Simulation summary

When Tl2AgAlF6 (space group Fm-3m) is calculated with r²SCAN, the energy of formation is -2.60 eV/atom.

When In$_6$AuSr (space group P4/mmm, no. 123) is calculated with r²SCAN, the energy of formation is -0.36 eV/atom.

We ran r²SCAN on Mg14CoNi (space group Amm2) and found that its energy of formation is 0.07 eV/atom.

When Zn$_4$AgPd (space group F-43m, no. 216) is calculated with r²SCAN, the energy of formation is -0.18 eV/atom.

When SnCeOS$_2$ (space group P4/nmm, no. 129) is calculated with r²SCAN, the energy of formation is -1.97 eV/atom.

When BiPd$_2$Mg$_8$ (space group C2/m, no. 12) is calculated with r²SCAN, the energy of formation is -0.34 eV/atom.

When V4O7F5 (space group P1) is calculated with r2SCAN+U, the energy of formation is -2.54 eV/atom.

When Y3Cu2Ga7 (space group R-3m) is calculated with r²SCAN, the energy of formation is -0.54 eV/atom.